Computed values

Sc5Al3N8 (space group R-3m), -1.5% strain applied along the [1-100] axis
functional: SevenNet-l3i5+D3(BJ) (machine-learned potential)
energy relative to the unstrained cell: 2.137 meV/atom
uniaxial stress, positive in tension: -4.684 GPa

TaNbW2 (space group P2/m), +3% strain applied along the [010] axis
functional: optB88-vdW
calculated band gap: 0.00 eV